## amorphous SiO₂ with 4.1×10¹⁴ OH/cm², reaction [C4H9O3P]H* + Ru(EtCp)2 → [C4H9O3P]Ru(EtCp)* + EtCpH (Ru(EtCp)2 = bis(ethylcyclopentadienyl)ruthenium) at a full inhibitor layer of butylphosphonic acid (bound by BuPO3H2 + OH* → PC4H10O3* + H2O; 3.4 per nm²), supercell area of 1.45 nm²
optB88-vdW//r2SCAN+rVV10 results
remark: not checked against measurements; one patch of a glass that a learned potential made; the slab has a lower form
reaction energy with the products still adsorbed, referenced to the separated reactants: 0.43 eV

## the reaction Ir(MeCp)(cod)* + O* → Ir(cod)* + cyclo[C(CH3)(O)CHCHCHCH]* on Ir(211), cod: 1,5-cyclooctadiene
r2SCAN+rVV10//rev-vdW-DF2 results
remark: this method puts whole depositions too far uphill
ΔE of reaction with adsorbates at infinite separation: -0.75 eV

## pristine Ru(0001), reaction Ru(dmbd)(CO)3 → Ru(dmbd)(CO)2* + CO* (Ru(dmbd)(CO)3 = tricarbonyl(2,3-dimethylbutadiene)ruthenium) at a full inhibitor layer of trimethoxy(propyl)silane (bound by Si(nPr)(OMe)3 → SiC6H15O3* + ½ H2; 1.9 per nm²), less one molecule per cell,, supercell area of 1.57 nm²
r2SCAN+rVV10 results
remark: not checked against measurements
reaction energy with the products still adsorbed, referenced to the separated reactants: -4.03 eV

## the reaction MoOI* → MoO* + I* on Mo(111)
rev-vdW-DF2 results
remark: this method puts whole depositions too far uphill
ΔE of reaction with adsorbates at infinite separation: -0.05 eV